When Li7 Zn1 [P-6m2] is calculated with PW91 (remark: doubtful: it includes the strain energy of another functional's geometry), the mixing energy relative to Li and Zn in the P63/mmc structure is -54.98 meV per atom.

We ran LDA on carbon (C) [R-3m] (-4.5% isotropic strain within the (0001) plane) and found that its strain energy is 159.6 meV per atom and its mean in-plane stress (negative in compression) is -71.63 GPa.

We ran PBEsol on B1 scandium monosulfide and found that its a-axis length is 5.147 angstrom, its density ρ is 3.752 g cm⁻³, its mean NN distance is 2.573 angstrom, its shortest Sc–neighbor distance in the first coordination shell is 2.573 angstrom and its maximum first-shell Sc–neighbour separation r_max is 2.573 angstrom. As measured, it has a = 5.199 Å (NaCl type, 298 K) and a density of 3.59 g/cm³ (pycnometry).

We ran PET-OMAD-S (machine-learned potential) on face-centered cubic palladium (shear strain of +2.25% between the [110] and [001] directions) and found that its strain energy is 1.499 meV per atom and its shear stress is 1.464 GPa.